DFT results

bare Cu(111) surface, ordered monolayer of the thiol C11H25NS (R-SH → RS* + ½ H2, R = 11-aminoundecyl), grafting density 4.55 molecules/nm², 1 per simulation cell by rev-vdW-DF2 (remark: this kind of calculation missed its lab check; without the metal adatoms that real thiolates bind; such changes were mostly too negative) → work function change upon coating -1.47 eV